Computed values

| Formula | Space group | Case | Functional | Remark | E_form [eV] |
|---|---|---|---|---|---|
| Ti2TaNbRu4 | P4/mmm, no. 123 | Ru(Ti)⁰ (site 2 of 2), 32-atom host supercell, chemical potentials taken from the elemental phases | SevenNet-0 (machine-learned potential) | - | 2.22 |
| GeSiO4 | Pc, no. 7 | V(O)⁰ (site 4 of 4), 24-atom host supercell, chemical potentials taken from the elemental phases | PBE+D3(BJ) | doubtful: it includes the strain energy of another functional's geometry | 3.75 |